First-principles data

Q: What does MS2 give for SnPb2SiO6 (R-3, No. 148) (remark: doubtful: it includes the strain energy of another functional's geometry)?
A: The ΔH_mix relative to PbSnO3 (R3c) and PbSiO3 (R3c) is -20.06 meV per atom.